Ta3VO10 (Pm) (+1.6% biaxial strain in the (001) plane) was studied in DFT-PBEsol, where its directionally averaged hole effective mass (harmonic mean) equals 2.259 m_e.
CdPO3 (#146) was studied in DFT-PBE (remark: doubtful), where its directionally averaged hole effective mass (harmonic mean) equals 5.573 m_e.
Within DFT-PBE, InSc5Al2N8 (#119) is found to have a directionally averaged hole effective mass (harmonic mean) of 2.288 m_e.
TiSn2Si3O12 (#3) (+2% biaxial strain in the (100) plane, other dimensions held) was studied in DFT-PBEsol (remark: doubtful), where its directionally averaged hole effective mass (harmonic mean) equals 6.034 m_e.
Within DFT-r2SCAN, ZnCdHgSe3 (P3m1) is found to have a directionally averaged hole effective mass (harmonic mean) of 0.130 m_e, a G_Hill of 17.47 GPa, a Hill-averaged Young's modulus of 47.31 GPa, an elastic tensor component C11 of 79.19 GPa and an elastic tensor component C12 of 39.65 GPa.
PbGe4STe4 (#160) was studied in DFT-PBE, where its directionally averaged hole effective mass (harmonic mean) equals 0.260 m_e.
MgZn5Te6 (#146) was studied in DFT-PBEsol, where its directionally averaged hole effective mass (harmonic mean) equals 0.252 m_e.
Within DFT-PBEsol, In2Ga3AlAs6 (#1) (-1.2% biaxial strain in the (001) plane) (remark: doubtful: it relaxed to a cell whose proportions differ from the given one's by over 8%) is found to have a directionally averaged hole effective mass (harmonic mean) of 0.065 m_e, a strain-induced change in total energy of 3.400 meV atom⁻¹ and a half-trace of the in-plane stress tensor (compression negative) of -1.817 GPa.
Within DFT-PBE, Mg3Hg3Se5S (#8) (+1.5% biaxial strain in the (001) plane, other dimensions held) (remark: doubtful: the gap is so narrow that the bands may be inverted) is found to have a directionally averaged hole effective mass (harmonic mean) of 0.122 m_e.
Sn2GeSiO8 (#82) was studied in vdW-DF-cx (remark: doubtful), where its directionally averaged hole effective mass (harmonic mean) equals 6.914 m_e.
MgCdSn2O6 (#146) (at 8 GPa) was studied in DFT-PBE, where its directionally averaged hole effective mass (harmonic mean) equals 2.229 m_e.
Within PBE+U, Ba2ZrSnO6 (#123) (remark: doubtful) is found to have a directionally averaged hole effective mass (harmonic mean) of 1.138 m_e.
Within DFT-PBE, WMoO6 (Amm2) (+1.5% uniaxial strain along [010]) (remark: doubtful) is found to have a directionally averaged hole effective mass (harmonic mean) of 1.742 m_e.
InPS4 (I-4) (+3% uniaxial strain along [100], other dimensions held) was studied in GLLB-SC (remark: doubtful), where its directionally averaged hole effective mass (harmonic mean) equals 1.090 m_e.
Within DFT-PBEsol, In5BP6 (#8) is found to have a directionally averaged hole effective mass (harmonic mean) of 0.181 m_e, a G_Hill of 38.48 GPa and a Hill-averaged Young's modulus of 98.60 GPa.
Within mBJ, HgZn3S4 (#156) is found to have a directionally averaged hole effective mass (harmonic mean) of 0.739 m_e.